First-principles data

| Formula | System | Theory | Remark | Result |
|---|---|---|---|---|
| amorphous oxide of Ga and Zn in the atomic ratio 1:5 | Zn atom (bonded to 4 O at 1.90 to 2.03 Å), pristine, quenched model 1 | HSE06 on r²SCAN geometries | such values missed their lab check; a learned potential made the glass | C_Q(⁶⁷Zn) -26.0 MHz |
| amorphous multicomponent oxide with In, Ga and Zn cations in a mole ratio of 4:2:3 | Zn atom (bonded to 4 O; 3.68 Å from the defect) at an O vacancy holding one H (charge +1; as H on metal; the missing O was bonded to 1 In, 1 Ga and 1 Zn; nearest metals Ga at 1.9 Å, Zn at 2.3 Å, In at 2.6 Å, Zn at 3.0 Å and In at 3.5 Å) | HSE06 on r²SCAN geometries | such values missed their lab check; a learned potential made the glass | C_Q(⁶⁷Zn) 28.7 MHz |
| low-density amorphous structure of InGaZnO₄ at 5.24 grams per cubic centimetre | Zn atom (bonded to 4 O; 2.06 Å from the defect) at an O vacancy (charge 0; the missing O was bonded to 1 Ga and 2 Zn; nearest metals Ga at 1.6 Å, Zn at 1.7 Å, Zn at 2.1 Å, Zn at 2.9 Å and Ga at 3.0 Å) | HSE06 on r²SCAN geometries | such values missed their lab check; a learned potential made the glass; includes a lasting rearrangement of the glass | C_Q(⁶⁷Zn) -21.6 MHz |
| amorphous In-Zn oxide (In:Zn = 1:1) | Zn atom (bonded to 4 O at 1.92 to 2.16 Å), defect-free, quenched sample 4 | LAK on r²SCAN geometries | such values missed their lab check; a learned potential made the glass | C_Q(⁶⁷Zn) 26.9 MHz |
| amorphous multicomponent oxide with In, Ga and Zn cations in a mole ratio of 5:1:6 | Zn atom (bonded to 4 O; 2.95 Å from the defect) at interstitial H (charge -1; as a hydroxyl; nearest metals Zn at 2.3 Å, Zn at 2.4 Å, Zn at 2.8 Å, Zn at 2.8 Å and In at 2.8 Å) | LAK on r²SCAN geometries | such values missed their lab check; a learned potential made the glass; it may ionize in a larger cell; metals trap two of the electrons, and in HSE06 such forms are almost never as stable as charge +1; includes a lasting rearrangement of the glass | C_Q(⁶⁷Zn) 25.6 MHz |
| amorphous In-Ga-Zn oxide (In:Ga:Zn = 1:3:2) | Zn atom (bonded to 4 O; to 5 O without the defect; 2.65 Å from the defect) at interstitial H (charge +1; as a hydroxyl; nearest metals Zn at 2.4 Å, Zn at 2.5 Å, Ga at 2.6 Å, Zn at 2.7 Å and In at 2.7 Å) | HSE06 on r²SCAN geometries | such values missed their lab check; a learned potential made the glass; the sign means little, as η is near 1 | C_Q(⁶⁷Zn) 22.3 MHz |
| amorphous oxide of Ga and Zn in the atomic ratio 2:1 | Zn atom (bonded to 4 O; 3.54 Å from the defect) at interstitial H (charge -1; as H on metal; nearest metals Zn at 1.7 Å, Zn at 1.8 Å, Zn at 1.9 Å, Ga at 3.1 Å and Ga at 3.5 Å) | DFT (r2SCAN) | such values missed their lab check; a learned potential made the glass; usually not the lowest form at this charge; includes a lasting rearrangement of the glass | C_Q(⁶⁷Zn) 9.0 MHz; electric field gradient asymmetry parameter 0.72 |
| amorphous oxide of Ga and Zn in the atomic ratio 1:1 | Zn atom (bonded to 4 O; 3.50 Å from the defect) at interstitial H (charge -1; as a hydroxyl; nearest metals Zn at 2.5 Å, Ga at 2.6 Å, Zn at 2.6 Å, Zn at 2.6 Å and Zn at 2.6 Å) | DFT (r2SCAN) | such values missed their lab check; a learned potential made the glass; it may ionize in a larger cell; metals trap two of the electrons, and in HSE06 such forms are almost never as stable as charge +1; includes a lasting rearrangement of the glass | C_Q(⁶⁷Zn) -24.9 MHz; electric field gradient asymmetry parameter 0.70 |